DFT results

We ran rev-vdW-DF2 on adsorbed C2 on the Al-terminated ZrAl3(110) slab in the D0₂₃ structure and found that its d_min(C–Al), adsorbate C to surface Al is 2.01 Å, its d_min(C–Zr), adsorbate C to surface Zr is 2.40 Å and its C-C bond length of the adsorbed species is 1.32 Å.